graphite (C) (space group P63/mmc), neutral C vacancy (site 1 of 2), under +3% of biaxial strain in the (0001) plane, 48-atom cell by DFT (LDA) (remark: doubtful: the moment doesn't fit the electron count, so bands are partly filled on this k-mesh) => net spin moment of the cell 2.412 μB, largest spin moment on one atom 0.195 μB
hexagonal Ca<sub>3</sub>BAsO<sub>3</sub> (space group P6<sub>3</sub>/mmc, no. 194), neutral vacant Ca site (6-fold site), 48-atom cell by r2SCAN+D3(BJ) (remark: doubtful: the moment doesn't fit the electron count, so bands are partly filled on this k-mesh) => net spin moment of the cell 1.154 μB, largest spin moment on one atom 0.153 μB